Sc(CH3C(O)CHC(CH2)O)(acac) adsorbed on Al/Sc-terminated Al3Sc(111), acac: acetylacetonate / rev-vdW-DF2 / max. C-C bond length (adsorbate) 1.53 Å / length of the longest Sc-O bond within the adsorbed species 2.18 Å / length of the longest C-O bond within the adsorbed species 1.47 Å
cyclo-CH(CH2CH3)CH2CH2CH2CH2 adsorbed on Ru(0001) / rev-vdW-DF2 / max. C-C bond length (adsorbate) 1.54 Å / d(C–H) in the adsorbate 1.14 Å
Rh(acac)2 adsorbed on Al/Rh-terminated RhAl(110), acac: acetylacetonate / rev-vdW-DF2 / max. C-C bond length (adsorbate) 1.53 Å / length of the longest Rh-O bond within the adsorbed species 2.21 Å / length of the longest C-O bond within the adsorbed species 1.45 Å / d(Rh–C) in the adsorbate 2.10 Å
Ir(EtCp)(cod) adsorbed on Ir(111) precovered with 0.6 (EtCp) per nm², 1.61 nm² cell, cod: 1,5-cyclooctadiene / rev-vdW-DF2 / max. C-C bond length (adsorbate) 1.54 Å / length of the longest Ir-C bond within the adsorbed species 2.30 Å
Ni(iPr-amd)2 adsorbed on Al/Ni-terminated NiAl(110) precovered with 7.3 CH3 per nm², 1.64 nm² cell, iPr-amd: N,N'-diisopropylacetamidinate / rev-vdW-DF2 / max. C-C bond length (adsorbate) 1.54 Å / length of the longest Ni-N bond within the adsorbed species 1.95 Å / length of the longest C-N bond within the adsorbed species 1.46 Å / d(Ni–C) in the adsorbate 2.36 Å
Ti(N(CH3)2)2Cp adsorbed on Si-terminated TiSi(210) (axes b < c < a) / rev-vdW-DF2 / max. C-C bond length (adsorbate) 1.42 Å
Rh(acac)3 adsorbed on Si-terminated MnP-type RhSi(011) (axes b < a < c) precovered with 2.5 N(CH3)2 per nm², 1.58 nm² cell, acac: acetylacetonate / rev-vdW-DF2 / max. C-C bond length (adsorbate) 1.51 Å / length of the longest Rh-O bond within the adsorbed species 2.01 Å / d(C–O) in the adsorbate 1.28 Å
Ru(EtCp)2 adsorbed on Al-terminated RuAl(100) precovered with 4.3 C2H5 per nm², supercell area of 1.61 nm² / rev-vdW-DF2 / max. C-C bond length (adsorbate) 1.53 Å / length of the longest Ru-C bond within the adsorbed species 2.21 Å
ring fragment cyclo[CH2CH2CH2CH2CH2] adsorbed on the Al-terminated Al3Ti(110) facet / rev-vdW-DF2 / max. C-C bond length (adsorbate) 1.55 Å
Ti(HN(CH3)2)(N(CH3)2)(NH2)Cp adsorbed on N/Ti-terminated TiN(100) / rev-vdW-DF2 / max. C-C bond length (adsorbate) 1.45 Å
CoCp(CO) adsorbed on Al/Co-terminated CoAl(110) / rev-vdW-DF2 / max. C-C bond length (adsorbate) 1.44 Å / d(C–O) in the adsorbate 1.26 Å
CH3C(CH2)CH3 adsorbed at the Al-terminated γ-TiAl(110) surface / rev-vdW-DF2 / max. C-C bond length (adsorbate) 1.50 Å
Ta(NH2)Cp(CO) adsorbed on N-terminated ε-TaN(10-11) / rev-vdW-DF2 / max. C-C bond length (adsorbate) 1.43 Å / d(C–O) in the adsorbate 1.35 Å / d(Ta–N) in the adsorbate 2.21 Å
Co(Me-amd)2 adsorbed on Co/Si-terminated CoSi(100) precovered with 6.4 Cl per nm², 1.56 nm² cell, Me-amd: N,N'-dimethylacetamidinate / rev-vdW-DF2 / max. C-C bond length (adsorbate) 1.50 Å
Ni(cyclo[CCHCHCHCH])(NO) adsorbed on Si-terminated NiSi2(111) / rev-vdW-DF2 / max. C-C bond length (adsorbate) 1.45 Å / d(Ni–N) in the adsorbate 1.91 Å / d(N–O) in the adsorbate 1.43 Å
Al(N(CH3)2)Cp adsorbed on Al-terminated Al3Ta(110) / rev-vdW-DF2 / max. C-C bond length (adsorbate) 1.45 Å